DFT results

hexagonal MoS2 in P6_3/mmc, 2H, tensile loading ∥ [2-1-10], uniaxial stress state by r2SCAN+rVV10 (remark: the structure may change to another form before the highest stress) → gap between the layers (at 15.3% tensile strain) 3.035 Å, gap between the layers (at 15.6% tensile strain) 2.964 Å, gap between the layers (at 15.9% tensile strain) 2.926 Å, gap between the layers (at 16.2% tensile strain) 2.950 Å, gap between the layers (at 16.9% tensile strain) 2.965 Å, gap between the layers (at 17.5% tensile strain) 2.937 Å
amorphous SiO2 with 1.4 free OH per nm², one impact of a neutral 25 eV Ne atom, incident along the normal, on a line that passes 0.34 Å from O 0.6 Å below the top and 1.46 Å from Si 1.2 Å below the top, slab at 0 K by r2SCAN molecular dynamics (remark: the total energy wasn't well conserved; one trajectory, not a mean; a learned potential made the glass) → residual kinetic energy of the retained atoms when the run ends at 388 fs 6.26 eV, ΔE_pot(t_end = 388 fs) 8.35 eV, total energy absorbed by the damping that represents the bulk at the final time of 388 fs 9.86 eV